According to HSEsol, Li8Sn11RuBr32 in P1, no. 1 has a calculated band gap with spin-orbit coupling of 2.59 eV, a density of 4.37 g/cm³ and an energy above competing phases of 45 meV/atom.